Simulation summary

Within r2SCAN, the (20-25) surface of Ca2Hg9Zn8 (R-3m) is found to have a surface energy of 0.42 J/m². The (100) surface of Ba2NiTeO6 (C2/m) was studied in r²SCAN+U, where its surface energy equals 0.85 J/m². Within r²SCAN+rVV10, the (11-2) surface of Bi2Br5Cl (Pm) is found to have a surface energy of 0.21 J/m². Within r²SCAN+rVV10, a GaHg<sub>3</sub>CuTe<sub>5</sub>(051) slab (C222<sub>1</sub>) is found to have a surface energy of 0.35 J/m². a SnSrO<sub>3</sub>(130) slab (Cmcm) was studied in r2SCAN, where its surface energy equals 0.88 J/m². Within r2SCAN, a β-FeP<sub>4</sub>(110) slab (C2/c) (nonmagnetic calculation) (remark: may be polar) is found to have a surface energy of 1.42 J/m². A (301)-oriented surface of (C<sub>2</sub>H<sub>6</sub>)(CH<sub>4</sub>)(HCl)<sub>2</sub>(PCl<sub>2</sub>F) (P-1) was studied in r²SCAN+rVV10, where its surface energy equals 0.08 J/m². Within r2SCAN, the (11-1) surface of RhSbAs (P21/c) is found to have a surface energy of 1.28 J/m². a GeSiB<sub>2</sub>As<sub>4</sub>O<sub>13</sub>(1-10) slab (P1) was studied in r2SCAN (remark: may be polar), where its surface energy equals 0.59 J/m². The (331) surface of HfPdGe (F-43m) was studied in r2SCAN (remark: may be polar), where its surface energy equals 2.11 J/m². a Pt<sub>2</sub>KSe<sub>3</sub>(0001) slab (R-3m) was studied in r²SCAN+rVV10, where its surface energy equals 0.25 J/m². a WSnO<sub>4</sub>(101) slab (I4<sub>1</sub>/a) was studied in r2SCAN, where its surface energy equals 0.08 J/m².